DFT results

Compound & Case & Functional & Remark & Result \\
\hline
isolated neutral He–Ir diatomic system & lowest electronic state found, positive if the Ir end is positive & scalar-relativistic r2SCAN & - & dipole moment (2.4 Å apart) -0.62 D; dipole moment (2.6 Å apart) -0.42 D; dipole moment (2.8 Å apart) -0.28 D \\
gaseous Cu(acac)2 & from the crystal with space group P21/c, 2 formula units per primitive cell & rev-vdW-DF2 & - & dipole moment 0.01 D; lowest harmonic wavenumber 11 cm-1; mean Cu-O bond length 1.928 Å \\
gaseous SnCl3 & - & ωB97X-D3(BJ) & - & dipole moment 2.12 D \\
gaseous RhCl3 & - & ωB97X-D3(BJ) & a ground state's spin is unsure & dipole moment 2.44 D \\
gaseous MoMe5 & name: pentamethylmolybdenum & ωB97M-V without VV10//ωB97X-D3(BJ) & - & dipole moment 1.39 D \\
gaseous Hf(NEt2)3 & name: tris(diethylamido)hafnium & ωB97M-V without VV10//ωB97X-D3(BJ) & - & dipole moment 0.77 D \\
gaseous CH3Si(CH3)2SiH2Cl & - & ωB97X-D3(BJ) & - & dipole moment 2.48 D \\
gaseous GeCl3CH3 & - & ωB97X-D3(BJ) & - & dipole moment 2.72 D \\
gaseous SnCp(OH) & name: (cyclopentadienyl)(hydroxo)tin & ωB97M-V without VV10//ωB97X-D3(BJ) & - & dipole moment 1.81 D \\
gaseous MoF2Cl & name: chlorodifluoromolybdenum & ωB97M-V without VV10//ωB97X-D3(BJ) & - & dipole moment 0.17 D \\
gaseous SbMe2(OEt) & - & PBE0-D3(BJ) & - & dipole moment 0.98 D; HOMO energy -6.61 eV; calculated HOMO-LUMO gap 6.09 eV; zero-point energy 373.3 kJ/mol; standard entropy at 298 K 419 J/(mol K); harmonic wavenumber of the strongest infrared band 1139 cm-1 \\
an isolated pair of neutral Be and Re atoms & lowest electronic state found, positive if the Re end is positive & scalar-relativistic r2SCAN & - & dipole moment (1 Å apart) 2.58 D; dipole moment (1.1 Å apart) -0.52 D; dipole moment (1.2 Å apart) 0.38 D; dipole moment (1.3 Å apart) 0.82 D; dipole moment (1.4 Å apart) 0.82 D; dipole moment (1.5 Å apart) 0.60 D \\
gaseous GaC5H15N2, the monomer of Ga2(NMe2)4(Me)2 & from the crystal with space group P21/c, 4 formula units per primitive cell, an ordered model of a disordered crystal & rev-vdW-DF2 & - & dipole moment 0.23 D \\
isolated neutral Tl–Pb diatomic system & lowest electronic state found, positive if the Pb end is positive & scalar-relativistic r2SCAN & - & dipole moment (1.6 Å apart) -0.20 D; dipole moment (1.8 Å apart) -0.40 D; dipole moment (2 Å apart) -0.57 D; dipole moment (2.2 Å apart) -0.14 D; dipole moment (2.4 Å apart) -0.44 D; dipole moment (2.6 Å apart) -0.84 D \\
an isolated pair of neutral O and Ge atoms & lowest electronic state found, positive if the Ge end is positive & scalar-relativistic r2SCAN & - & dipole moment (0.45 Å apart) 3.53 D; dipole moment (0.5 Å apart) 1.13 D; dipole moment (0.6 Å apart) -3.87 D; dipole moment (0.7 Å apart) -3.36 D; dipole moment (0.8 Å apart) -2.19 D; dipole moment (0.9 Å apart) -0.96 D \\
an isolated pair of neutral Zn and Zr atoms & lowest electronic state found, positive if the Zr end is positive & scalar-relativistic r2SCAN & - & dipole moment (0.3 Å apart) 2.23 D; dipole moment (0.35 Å apart) 2.49 D; dipole moment (0.4 Å apart) 2.81 D; dipole moment (0.45 Å apart) 3.94 D; dipole moment (0.5 Å apart) 3.24 D; dipole moment (0.6 Å apart) 4.38 D \\
gaseous PtOF & name: fluorooxoplatinum & ωB97M-V without VV10//ωB97X-D3(BJ) & a ground state's spin is unsure & dipole moment 0.98 D \\
gaseous InEt3 & name: triethylindium & ωB97M-V without VV10//ωB97X-D3(BJ) & - & dipole moment 0.03 D \\
gaseous Ru(cod)(CO)3 & cod: 1,5-cyclooctadiene & PBE0-D3(BJ) & - & dipole moment 3.55 D; HOMO energy -6.11 eV; calculated HOMO-LUMO gap 5.32 eV; zero-point energy 548.0 kJ/mol; standard entropy at 298 K 512 J/(mol K); harmonic wavenumber of the strongest infrared band 2069 cm-1 \\
gaseous [Sn(OMe)4]2 & - & PBE0-D3(BJ) & - & dipole moment 0.02 D; HOMO energy -7.64 eV; calculated HOMO-LUMO gap 6.15 eV; zero-point energy 882.5 kJ/mol; standard entropy at 298 K 817 J/(mol K); harmonic wavenumber of the strongest infrared band 1105 cm-1 \\
gaseous AlCl3(py) & py: pyridine & PBE0-D3(BJ) & - & dipole moment 8.88 D; HOMO energy -8.25 eV; calculated HOMO-LUMO gap 5.63 eV; zero-point energy 254.1 kJ/mol; standard entropy at 298 K 439 J/(mol K); harmonic wavenumber of the strongest infrared band 558 cm-1 \\
gaseous Al(CH3)2Cl & - & PBE0-D3(BJ) & - & dipole moment 2.12 D; HOMO energy -7.92 eV; calculated HOMO-LUMO gap 7.22 eV; zero-point energy 189.8 kJ/mol; standard entropy at 298 K 357 J/(mol K) \\
isolated neutral Si–Au diatomic system & lowest electronic state found, positive if the Au end is positive & scalar-relativistic r2SCAN & - & dipole moment (0.25 Å apart) -3.89 D; dipole moment (0.3 Å apart) -4.48 D; dipole moment (0.35 Å apart) -3.58 D; dipole moment (0.4 Å apart) -2.27 D; dipole moment (0.45 Å apart) -1.44 D; dipole moment (0.5 Å apart) -0.66 D \\
gaseous SiCl2 & - & PBE0-D3(BJ) & - & dipole moment 0.90 D; HOMO energy -7.79 eV; calculated HOMO-LUMO gap 4.89 eV; zero-point energy 7.3 kJ/mol; standard entropy at 298 K 282 J/(mol K) \\
isolated neutral K–Lu diatomic system & lowest electronic state found, positive if the Lu end is positive & scalar-relativistic r2SCAN & - & dipole moment (1.3 Å apart) 0.06 D; dipole moment (1.4 Å apart) -0.17 D; dipole moment (1.5 Å apart) -1.42 D; dipole moment (1.6 Å apart) -2.07 D; dipole moment (1.8 Å apart) -3.44 D; dipole moment (2 Å apart) -3.62 D \\
gaseous Fe(guan)3 & guan: N,N'-diisopropyl-2-dimethylamidoguanidinato & PBE0-D3(BJ) & a ground state's spin is unsure & dipole moment 0.00 D; HOMO energy -5.26 eV; calculated HOMO-LUMO gap 3.87 eV; zero-point energy 2286.7 kJ/mol; standard entropy at 298 K 1090 J/(mol K); harmonic wavenumber of the strongest infrared band 1555 cm-1 \\
gaseous SiHMe & name: hydrido(methyl)silicon & ωB97M-V without VV10//ωB97X-D3(BJ) & - & dipole moment 0.98 D \\
isolated neutral Si–Cd diatomic system & lowest electronic state found, positive if the Cd end is positive & scalar-relativistic r2SCAN & - & dipole moment (0.2 Å apart) -0.50 D; dipole moment (0.25 Å apart) -1.56 D; dipole moment (0.3 Å apart) -1.06 D; dipole moment (0.35 Å apart) -0.90 D; dipole moment (0.4 Å apart) -0.87 D; dipole moment (0.45 Å apart) -0.32 D \\
gaseous cyclo[OSiH2OSiH2OSiH2OSiH2] & - & ωB97X-D3(BJ) & - & dipole moment 0.00 D \\
gaseous ZrPhCl3 & - & PBE0-D3(BJ) & - & dipole moment 2.67 D; HOMO energy -7.80 eV; calculated HOMO-LUMO gap 5.30 eV; zero-point energy 245.6 kJ/mol; standard entropy at 298 K 465 J/(mol K); harmonic wavenumber of the strongest infrared band 421 cm-1 \\
gaseous Si(NHtBu)(NMe2)3 & - & PBE0-D3(BJ) & - & dipole moment 0.35 D; HOMO energy -5.82 eV; calculated HOMO-LUMO gap 5.55 eV; zero-point energy 1019.5 kJ/mol; standard entropy at 298 K 615 J/(mol K); harmonic wavenumber of the strongest infrared band 2974 cm-1 \\
gaseous Ge(allyl)Me3 & - & PBE0-D3(BJ) & - & dipole moment 0.75 D; HOMO energy -6.72 eV; calculated HOMO-LUMO gap 6.46 eV; zero-point energy 473.0 kJ/mol; standard entropy at 298 K 446 J/(mol K); harmonic wavenumber of the strongest infrared band 839 cm-1 \\